{"compound": "Ag₂BiF₈Pb", "space_group": "P1̄, No. 2", "method": "r²SCAN", "magnetic moment on the silver atom [μ_B]": 0.32}
{"compound": "CrRuRh2", "space_group": "Pmm2", "method": "r²SCAN", "⟨q_Bader⟩(Cr) [e]": 0.89, "⟨q_Bader⟩(Ru) [e]": -0.02, "⟨q_Bader⟩(Rh) [e]": -0.43}
{"compound": "C₁₄H₄S₁₂", "space_group": "P1̄, No. 2", "method": "r²SCAN+rVV10", "K_0 [GPa]": 15}
{"compound": "BiLa₅", "space_group": "Cmmm, No. 65", "method": "r²SCAN", "plasma energy ħω_p [eV]": 3.32, "rms electron group velocity at E_F [×10⁵ m/s]": 3.58, "resistivity–mean free path product (ρλ) [×10⁻¹⁶ Ω m²]": 17.2, "lowest Drude plasma frequency [eV]": 2.81, "maximum plasma energy ħω_p [eV]": 3.58, "resistivity–mean free path product along the best axis [×10⁻¹⁶ Ω m²]": 14.9}
{"compound": "ClCsF₂", "space_group": "Pnnm, No. 58", "method": "r²SCAN", "atomic volume [A^3/atom]": 26.4}
{"compound": "SrPtSnGe2", "space_group": "I4mm", "method": "r²SCAN", "average Bader volume of Sr [Å³]": 19.4, "average Bader volume of Pt [Å³]": 26.1, "average Bader volume of Sn [Å³]": 25.9, "average Bader volume of Ge [Å³]": 20.8}
{"compound": "Al₂BLaOs₂", "space_group": "P4/mmm, No. 123", "method": "r²SCAN", "E_form [eV/atom]": -0.59}
{"compound": "Br₂F₆NpTl₃", "space_group": "P3̄m1, No. 164", "method": "r²SCAN", "magnetic moment [Bohr magnetons per atom]": 0.17}
{"compound": "BeSeO3", "space_group": "Pbca", "method": "r²SCAN", "E_form [eV/atom]": -1.63}
{"compound": "BaMn₂Nd₂O₇", "space_group": "I4/mmm, No. 139", "method": "r²SCAN+U", "absorption cross section per unit volume of a small sphere in water from 400 to 700 nm [μm²/μm³]": 9.1, "absorption cross section per unit volume of a small sphere in water from 700 to 1350 nm [μm²/μm³]": 17}
{"compound": "Br₃Mo", "space_group": "P6₃/mcm, No. 193", "method": "r²SCAN+U+rVV10", "absolute value of eQV_zz/h at the bromine nucleus [MHz]": 213, "max. NQR freq. (Br) [MHz]": 108}
{"compound": "AuPd₆Ti", "space_group": "P4/mmm, No. 123", "method": "r²SCAN", "Ti 3d PDOS at E_F (states/eV/Ti atom)": 0.47, "Pd 4d PDOS at E_F (states/eV/Pd atom)": 0.65, "Au 5d PDOS at E_F (states/eV/Au atom)": 0.18}
{"compound": "ScPuO5", "space_group": "C2/c", "method": "HSE06", "calculated bandgap [eV]": 2.89}
{"compound": "Mo₂PtRh₆", "space_group": "Fmmm, No. 69", "method": "r²SCAN", "Im ε_inter at ħω = 3 eV": 24, "Im ε_inter at ħω = 5 eV": 6.1}
{"compound": "BaMgPdGa", "space_group": "R3m", "method": "r²SCAN", "average Bader volume of Ba [Å³]": 33.4, "average Bader volume of Mg [Å³]": 12.2, "average Bader volume of Pd [Å³]": 35.4, "average Bader volume of Ga [Å³]": 25.8}
{"compound": "AgAl₃Sc₁₂", "space_group": "P4/mmm, No. 123", "method": "r²SCAN", "plasma energy ħω_p [eV]": 2.21, "rms electron group velocity at E_F [×10⁵ m/s]": 2.17, "resistivity–mean free path product (ρλ) [×10⁻¹⁶ Ω m²]": 24.7, "lowest Drude plasma frequency [eV]": 1.81, "maximum plasma energy ħω_p [eV]": 2.38, "resistivity–mean free path product along the best axis [×10⁻¹⁶ Ω m²]": 21.5}
{"compound": "HSiTe", "space_group": "C2/m, No. 12", "method": "r²SCAN + spin-orbit coupling", "valence-band spin splitting Δ_v [meV]": 0.00, "coefficient α of the SOC-induced valence-band spin splitting [eV Å]": 0.00, "CB spin splitting [meV]": 0.00, "linear spin-splitting coefficient of the conduction band [eV Å]": 0.00}
{"compound": "CmSbSe", "space_group": "P4/nmm, No. 129", "method": "r²SCAN+rVV10", "calculated bandgap [eV]": 0.00}
{"compound": "InMg₈Pt₂", "space_group": "C2/m, No. 12", "method": "r²SCAN", "spectral position of the reflectivity minimum [nm]": 720, "reflectivity at the dip wavelength [%]": 72}
{"compound": "CaGeLa₂O₆", "space_group": "R3̄, No. 148", "method": "r²SCAN", "elastic constant C15 [GPa]": -19.7}
{"compound": "CsLaCo2Br8", "space_group": "R-3", "method": "r²SCAN+U+rVV10", "energy above the convex hull [meV/atom]": 75, "D_calc [g cm⁻³]": 4.29}
{"compound": "Ti2TaB6", "space_group": "P6/mmm", "method": "r²SCAN", "resistivity × MFP, worst axis [×10⁻¹⁶ Ω m²]": 9.80}
{"compound": "Al₃Nb₁₂Sn", "space_group": "Pmmm, No. 47", "method": "r²SCAN", "number of 5p electrons per tin atom in filled states": 2.8, "band center ε_5p − E_F of occupied Sn states [eV]": -3.22}
{"compound": "HfTiGa2", "space_group": "P4/mmm", "method": "r²SCAN", "Hf 5d PDOS at E_F (states/eV/Hf atom)": 0.63, "Ti 3d PDOS at E_F (states/eV/Ti atom)": 1.04, "Ga 4s PDOS at E_F (states/eV/Ga atom)": 0.027, "Ga 4p PDOS at E_F (states/eV/Ga atom)": 0.17}
{"compound": "AsBa₃Na₃P₂", "space_group": "P6̄2m, No. 189", "method": "r²SCAN+rVV10", "number of 3p electrons per phosphorus atom in filled states": 4.9, "occupied P 3p band center relative to the valence band maximum [eV]": -0.94}
{"compound": "NiO₉P₃Tl", "space_group": "R3, No. 146", "method": "r²SCAN+U", "average Bader volume of Tl [Å³]": 30.1, "average Bader volume of Ni [Å³]": 8.7, "average Bader volume of P [Å³]": 3.0, "average Bader volume of O [Å³]": 16.2}
{"compound": "NiP₂Si₃", "space_group": "P1, No. 1", "method": "r²SCAN", "absorption cross section per unit volume of a small sphere in water from 400 to 700 nm [μm²/μm³]": 6.5, "absorption cross section per unit volume of a small sphere in water from 700 to 1350 nm [μm²/μm³]": 1.8}
{"compound": "O₂Re", "space_group": "Pbcn, No. 60", "method": "r²SCAN", "m_e* along b [m₀]": 0.85, "c-axis electron effective mass [m₀]": 1.5, "effective electron mass in the a direction [m₀]": 2.4}
{"compound": "Ag₂Al₁₀Sr", "space_group": "Fmmm, No. 69", "method": "r²SCAN", "real part of the relative permittivity at 633 nm": -25, "imaginary relative permittivity (2nk) at 633 nm": 30}
{"compound": "LaMnCuSi2", "space_group": "I-4m2", "method": "r²SCAN", "plasma energy ħω_p [eV]": 3.75, "rms electron group velocity at E_F [×10⁵ m/s]": 4.82, "resistivity–mean free path product (ρλ) [×10⁻¹⁶ Ω m²]": 18.8, "lowest Drude plasma frequency [eV]": 3.65, "maximum plasma energy ħω_p [eV]": 3.95, "resistivity–mean free path product along the best axis [×10⁻¹⁶ Ω m²]": 15.4}
{"compound": "AuIn₃La₃", "space_group": "C2/m, No. 12", "method": "r²SCAN", "number of 5s electrons per indium atom in filled states": 1.2, "band center ε_5s − E_F of occupied In states [eV]": -5.38, "number of 5p electrons per indium atom in filled states": 2.3, "band center ε_5p − E_F of occupied In states [eV]": -1.56}
{"compound": "GaNbO₅Sr", "space_group": "C2/c, No. 15", "method": "r²SCAN", "calculated bandgap [eV]": 3.52}